## freestanding (1̄11)-oriented monoclinic ZrO₂ (P21/c) thin film with a thickness of 3 cation layers, 4 H₂O adsorbed on each surface per 44 Å² cell
HSE06 on r2SCAN+rVV10 geometries results
remark: not checked against measurements
relative energy ΔE taking the bulk m-phase (P21/c) and isolated H₂O at 0 K as zero: -132.1 meV per cation

## t-Hf₀.₅Zr₀.₅O₂ (101) slab in vacuum (P42/nmc, 2 cation layers), Miller indices referred to a 3.6 × 3.6 × 5.2 Å cell, alternating Hf and Zr planes, 4 H₂O adsorbed per 45 Å² cell on each surface
LDA on r2SCAN+rVV10 geometries results
remark: not checked against measurements
relative energy ΔE taking the bulk m-phase (P21/c) and isolated H₂O at 0 K as zero: -388.6 meV per cation
energy of the parent bulk crystal relative to the bulk monoclinic (P21/c) phase: 84.7 meV per cation

## free-standing HfO₂ slab (parent phase: antipolar orthorhombic Pbca, orientation: (100), cation layers: 6), reference cell for hkl: 10.0 × 5.2 × 5.0 Å, adsorbate loading per face: 1 H₂O per 26 Å²
r2SCAN on r2SCAN+rVV10 geometries results
remark: not checked against measurements
relative energy ΔE taking the bulk m-phase (P21/c) and isolated H₂O at 0 K as zero: 290.4 meV per cation
energy of the parent bulk crystal relative to the bulk monoclinic (P21/c) phase: 44.1 meV per cation